reaction MeCpH* → (MeCp)* + H* on Al-terminated D023-ZrAl3(110), MeCpH: 1-methylcyclopentadiene; rev-vdW-DF2; C-H distance in the transition state (breaking bond): 1.44 Å; magnitude of the transition state's imaginary frequency (rigid slab): 1078 cm-1; net Bader charge on the adsorbate in the transition state: -0.61 e; zero-point correction to the forward barrier: -0.19 eV
gallium mononitride, complex of the Ga vacancy and S substituting for N (V_Ga–S_N), charge -1, spin 1/2, about C1 symmetry, nucleus: Ga with 4 N at 1.92 to 1.95 Å, 1.94 Å from the atom with the most spin; r²SCAN on HSE06 geometries (remark: the isotropic part lacks core polarization; in a test radical the isotropic part was over 25% off the all-electron value); isotropic ⁶⁹Ga hyperfine coupling a: -101 MHz; axial ⁶⁹Ga hyperfine coupling b (A∥ = a + 2b): 3.31 MHz
amorphous Ga-Zn oxide (Ga:Zn = 1:1), O atom (neighbours Ga at 1.88 Å (which has 5 O), Zn at 1.96 Å (5 O), Zn at 2.00 Å (4 O), Zn at 2.13 Å (5 O)), defect-free, quenched sample 3, 1 eV broadening, energy scale calibrated to ZnO's measured peak; r²SCAN with a full core hole (remark: not checked against measurements; a learned potential made the glass); peak cross-section of the O K-edge absorption (1st of 2 peaks): 1.19 Mb; peak cross-section of the O K-edge absorption (2nd of 2 peaks): 0.86 Mb
rutile tin(IV) oxide, Cr substituting for Sn (Cr_Sn), charge +2, spin 1, about C2v symmetry, nucleus: O with 1 Cr at 1.88 Å and 2 Sn at 2.13 to 2.16 Å, 1.88 Å from the atom with the most spin, mean of 4 alike; PBEsol on HSE06 geometries; isotropic ¹⁷O hyperfine coupling a: 0.23 MHz; axial ¹⁷O hyperfine coupling b (A∥ = a + 2b): -1.16 MHz; net spin on the atom (in its Voronoi cell): 0.013 electrons
Al(CH3)2* on Al/Ir-terminated IrAl(110) precovered with 3.9 Al*/nm², periodic surface cell of 1.02 square nanometres; RPBE//rev-vdW-DF2 (remark: the same calculation in rev-vdW-DF2 missed its lab check on clean surfaces); formation energy (against Al(s), CH4(g) and H2(g)): 0.49 eV; change in adsorption energy from the clean surface (positive if weaker): 0.23 eV
otherwise clean Si0.25Ge0.75(001)-2×1, loss peak (mostly the Si-H stretch of SiH bonded to three Ge) in the infrared difference spectrum (after less before, reacting groups only, field normal to the surface, 20 cm-1 line width) of the step H* + H* → H2(g) (at neighbouring atoms of two dimers in one row (Si-H and Si-H)), 2.5 nm² cell; r²SCAN+rVV10 (remark: not checked against measurements; the product may have lower forms); infrared intensity lost (per cell, as that of one line of the same height): 17 km/mol
wurtzite AlN (P63mc), Tc on Al's site, charge -1, spin 5/2, about C3v symmetry, nucleus: N with 3 Al at 1.84 to 1.85 Å and 1 Tc at 2.14 Å, 2.14 Å from the atom with the most spin; hybrid DFT (HSE06); isotropic ¹⁴N hyperfine coupling a: 1.42 MHz; axial ¹⁴N hyperfine coupling b (A∥ = a + 2b): -0.07 MHz; quadrupole coupling eQVzz/h of ¹⁴N: 0.35 MHz; field-gradient asymmetry η: 0.00; net spin on the atom (in its Voronoi cell): 0.168 electrons; net s spin on the atom (in its PAW sphere): 0.003 electrons
fluorinated monoclinic HfO2(-111), with 18.3 F per nm², one impact of a neutral 5 eV F atom, incident along the normal, aimed at a point 0.1 Å from the highest Hf atom, on a line that passes 0.54 Å from F 1.8 Å above the top and 0.10 Å from Hf at the top, slab at 0 K, depths below the host's highest atom, negative above it; r²SCAN molecular dynamics (remark: the total energy wasn't well conserved; one trajectory, not a mean); kinetic energy of the slab (at 1.3 fs): 0.00 eV; kinetic energy of the slab (at 10.1 fs): 0.00 eV; kinetic energy of the slab (at 19 fs): 0.05 eV; kinetic energy of the slab (at 23.7 fs): 0.70 eV; kinetic energy of the slab (at 35.1 fs): 3.15 eV; kinetic energy of the slab (at 54.6 fs): 1.28 eV
3C-carborundum, complex of B substituting for Si and B substituting for C (B_Si–B_C), 3C polytype, charge -1, spin 1/2, about C3v symmetry, nucleus: C with 1 B at 1.70 Å and 3 Si at 1.89 to 1.90 Å, 2.93 Å from the atom with the most spin, mean of 3 alike; r²SCAN on HSE06 geometries (remark: in a test radical the isotropic part was over 25% off the all-electron value); isotropic ¹³C hyperfine coupling a: 18.9 MHz; axial ¹³C hyperfine coupling b (A∥ = a + 2b): 4.91 MHz
cyclo[C(CCH2)CHCHCHCH] adsorbed on Ni-terminated δ-Ni2Si(100) (axes b < a < c) precovered with 15.3 Si per nm², periodic surface cell of 1.05 square nanometres; RPBE//rev-vdW-DF2 (remark: the same calculation in rev-vdW-DF2 missed its lab check on clean surfaces; the surface itself rearranges); adsorption energy (negative if bound): -0.90 eV; change in adsorption energy from the clean surface (positive if weaker): 0.46 eV
NiSi2(111) slab with one Pd atom substituted at the Ni site 3.8 Å below its Si-terminated surface; rev-vdW-DF2 (remark: this method missed its lab check on pure metals); substitution energy (Pd taken from solid Pd, Ni returned to ferromagnetic solid Ni): 0.64 eV
OH⁻-induced splitting of In(OH)2(H2O)-PH2 (InP model cluster) at its In–P bond under aqueous conditions, no additional explicit waters, 1 M etchant, hydrolysis path; r²SCAN-D4/SMD//B3LYP-D4 (remark: this method missed its lab check; the metal has fewer neighbors than in many solids, so may react far more easily than its film; the metal may hold too few waters; with so few waters the barrier may be far off; ωB97M-V's barriers on metals are below measured ones); Gibbs energy barrier at 25 °C (largest rise from the reactants or any minimum reached first): 100.0 kJ/mol; log10 of the Eyring rate per bond in s⁻¹ (25 °C, 1 mol/L of etchant): -4.7